First-principles data

Crystal	Symmetry	experiment	Method	Result
Li4O	I41/amd	-	r2SCAN	theoretical density 1.26 g cm⁻³; decomposition energy (negative if stable) 179 meV atom⁻¹; energy of cohesion 2.84 eV atom⁻¹
α-LiFe5O8	-	saturation moment per atom = 0.34 μB (absolute saturation, 0 K)	r2SCAN+U	net spin moment 0.4 Bohr magnetons per atom
(010) SiB5C surface	Cm	-	r2SCAN	ionisation energy 5.5 eV
orthorhombic MoGe2	-	-	PBEsol+DMFT at 600 K with a fixed double counting	percentage of magnetic-ion-derived states at the poorer edge of the DMFT gap E_g, reported as 0 if E_g is zero or set by a wide band 0.00 %
Fe4AlGeO8	Cm	-	r2SCAN	theoretical density 5.14 g cm⁻³; decomposition energy (negative if stable) 58 meV atom⁻¹; energy of cohesion 5.35 eV atom⁻¹
SrCaMoO5	P21/c	-	r2SCAN	enthalpy of formation -2.8 eV atom⁻¹
Cr6Se2S7	Pca21	-	HSE06	calculated VBM–CBM gap 1.1 eV
La3Nb2Ge2	Pmmm	-	r2SCAN	largest atom-resolved magnetic moment 0.41 μ_B; magnetization 0.06 T; abs((N_↑ − N_↓)/(N_↑ + N_↓)) at E_F 17 %
VWSi2	Pm	-	PBEsol	atomic volume 14 Å^3/atom
Pt4Au5P	Cmmm	-	r2SCAN	enthalpy of formation -0.1 eV atom⁻¹
(121) W4Mo surface	I4/m	-	r2SCAN	work function φ 4.8 eV
PmP2O6Br	C2/m	-	r2SCAN+rVV10	atomic volume 15 Å^3/atom